Calculated properties

## Si–C cleavage reaction of Si(OH)F2-CH2SiH3 (a cluster modeling SiC or SiCO) with H3PO4 in water, 3 further explicit waters, etchant at 1 mol/L, associative path
LC-ωPBE-D3(BJ)/SMD//B3LYP-D4 results
remark: this method missed its lab check
Δ‡G at 25 °C (greatest increase from the reactants or any preceding local minimum): 160.4 kJ/mol
decadic logarithm of the Eyring–Polanyi rate per bond in s⁻¹ at 25 °C with etchant at 1 mol dm⁻³: -15.3